First-principles data

formula  space group  theory  result
C13H9ClO4  P21  r²SCAN+rVV10  ⟨V$_{Bader}$⟩(C) 9.0 Å³; ⟨V$_{Bader}$⟩(H) 6.2 Å³; ⟨V$_{Bader}$⟩(O) 16.0 Å³; ⟨V$_{Bader}$⟩(Cl) 31.8 Å³
TlAuBr2  C2/m  r²SCAN+rVV10  ⟨V$_{Bader}$⟩(Tl) 29.6 Å³; ⟨V$_{Bader}$⟩(Au) 27.4 Å³; ⟨V$_{Bader}$⟩(Br) 31.1 Å³
Ga$_{9}$Hf$_{2}$Mg  P4/mmm, No. 123  r2SCAN  ⟨V$_{Bader}$⟩(Mg) 5.9 Å³; ⟨V$_{Bader}$⟩(Hf) 15.0 Å³; ⟨V$_{Bader}$⟩(Ga) 18.7 Å³
CaCrGe$_{3}$  P6$_{3}$/mmc, No. 194  r2SCAN  ⟨V$_{Bader}$⟩(Ca) 13.5 Å³; ⟨V$_{Bader}$⟩(Cr) 12.2 Å³; ⟨V$_{Bader}$⟩(Ge) 22.9 Å³
BiO$_{6}$SbTi  P312, No. 149  r2SCAN  ⟨V$_{Bader}$⟩(Bi) 17.9 Å³; ⟨V$_{Bader}$⟩(Ti) 6.8 Å³; ⟨V$_{Bader}$⟩(Sb) 8.9 Å³; ⟨V$_{Bader}$⟩(O) 14.0 Å³
Ti4NbIn3  I4/mmm  r2SCAN  ⟨V$_{Bader}$⟩(Ti) 13.0 Å³; ⟨V$_{Bader}$⟩(Nb) 22.3 Å³; ⟨V$_{Bader}$⟩(In) 24.4 Å³
Ge$_{4}$Ir$_{2}$ScY  Immm, No. 71  r2SCAN  ⟨V$_{Bader}$⟩(Y) 15.9 Å³; ⟨V$_{Bader}$⟩(Sc) 11.1 Å³; ⟨V$_{Bader}$⟩(Ir) 23.1 Å³; ⟨V$_{Bader}$⟩(Ge) 18.2 Å³
CaNi3RhC  P6/mmm  r2SCAN  ⟨V$_{Bader}$⟩(Ca) 12.1 Å³; ⟨V$_{Bader}$⟩(Ni) 12.2 Å³; ⟨V$_{Bader}$⟩(Rh) 18.5 Å³; ⟨V$_{Bader}$⟩(C) 8.4 Å³
PRh$_{5}$Ti  P4/mmm, No. 123  r2SCAN  ⟨V$_{Bader}$⟩(Ti) 8.9 Å³; ⟨V$_{Bader}$⟩(Rh) 15.5 Å³; ⟨V$_{Bader}$⟩(P) 11.4 Å³
Bi$_{4}$O$_{12}$Ti$_{3}$  C2/m, No. 12  r2SCAN  ⟨V$_{Bader}$⟩(Bi) 18.2 Å³; ⟨V$_{Bader}$⟩(Ti) 6.9 Å³; ⟨V$_{Bader}$⟩(O) 12.7 Å³
KZn13  Fm-3c  r2SCAN  ⟨V$_{Bader}$⟩(K) 18.6 Å³; ⟨V$_{Bader}$⟩(Zn) 15.8 Å³
HoRu2Ge2  I4/mmm  r2SCAN  ⟨V$_{Bader}$⟩(Ho) 16.3 Å³; ⟨V$_{Bader}$⟩(Ru) 18.9 Å³; ⟨V$_{Bader}$⟩(Ge) 16.6 Å³
Ag$_{4}$LaMg$_{2}$Sc  R-3m, No. 166  r2SCAN  ⟨V$_{Bader}$⟩(La) 23.7 Å³; ⟨V$_{Bader}$⟩(Sc) 12.0 Å³; ⟨V$_{Bader}$⟩(Mg) 7.8 Å³; ⟨V$_{Bader}$⟩(Ag) 30.2 Å³
BaGe$_{2}$Rh$_{2}$Sr  P4mm, No. 99  r²SCAN+rVV10  ⟨V$_{Bader}$⟩(Ba) 35.4 Å³; ⟨V$_{Bader}$⟩(Sr) 29.2 Å³; ⟨V$_{Bader}$⟩(Rh) 19.3 Å³; ⟨V$_{Bader}$⟩(Ge) 28.0 Å³
Br$_{7}$Cu$_{2}$Fr$_{3}$  I4/mmm, No. 139  r²SCAN+rVV10  ⟨V$_{Bader}$⟩(Fr) 40.1 Å³; ⟨V$_{Bader}$⟩(Cu) 12.1 Å³; ⟨V$_{Bader}$⟩(Br) 33.4 Å³
Ag$_{7}$La$_{2}$Mg$_{12}$  P-6, No. 174  r2SCAN  ⟨V$_{Bader}$⟩(La) 26.0 Å³; ⟨V$_{Bader}$⟩(Mg) 8.6 Å³; ⟨V$_{Bader}$⟩(Ag) 44.2 Å³
GeLuTe$_{3}$Tl  P2$_{1}$/m, No. 11  r²SCAN+rVV10  ⟨V$_{Bader}$⟩(Tl) 31.1 Å³; ⟨V$_{Bader}$⟩(Lu) 15.7 Å³; ⟨V$_{Bader}$⟩(Ge) 21.1 Å³; ⟨V$_{Bader}$⟩(Te) 42.0 Å³
KO$_{4}$Rh$_{2}$  Pm, No. 6  r2SCAN  ⟨V$_{Bader}$⟩(K) 19.0 Å³; ⟨V$_{Bader}$⟩(Rh) 11.9 Å³; ⟨V$_{Bader}$⟩(O) 12.9 Å³
Ag3Co2Cl8  C2/m  r²SCAN+U  ⟨V$_{Bader}$⟩(Ag) 18.4 Å³; ⟨V$_{Bader}$⟩(Co) 13.1 Å³; ⟨V$_{Bader}$⟩(Cl) 28.1 Å³
IrPSr  P2$_{1}$3, No. 198  r2SCAN  ⟨V$_{Bader}$⟩(Sr) 18.4 Å³; ⟨V$_{Bader}$⟩(Ir) 25.8 Å³; ⟨V$_{Bader}$⟩(P) 19.5 Å³
AgCu$_{3}$Ge$_{4}$La$_{2}$  P-4m2, No. 115  r2SCAN  ⟨V$_{Bader}$⟩(La) 21.8 Å³; ⟨V$_{Bader}$⟩(Cu) 15.1 Å³; ⟨V$_{Bader}$⟩(Ag) 19.4 Å³; ⟨V$_{Bader}$⟩(Ge) 20.0 Å³
CsO$_{8}$PuS$_{2}$  R-3, No. 148  r²SCAN+U  ⟨V$_{Bader}$⟩(Cs) 36.7 Å³; ⟨V$_{Bader}$⟩(Pu) 19.2 Å³; ⟨V$_{Bader}$⟩(S) 3.6 Å³; ⟨V$_{Bader}$⟩(O) 17.4 Å³
Au$_{3}$La$_{4}$Ru  Pm, No. 6  r2SCAN  ⟨V$_{Bader}$⟩(La) 23.7 Å³; ⟨V$_{Bader}$⟩(Ru) 28.0 Å³; ⟨V$_{Bader}$⟩(Au) 30.6 Å³
CaAgScSe3  P21/m  r2SCAN  ⟨V$_{Bader}$⟩(Ag) 18.8 Å³; ⟨V$_{Bader}$⟩(Ca) 14.4 Å³; ⟨V$_{Bader}$⟩(Sc) 10.9 Å³; ⟨V$_{Bader}$⟩(Se) 31.3 Å³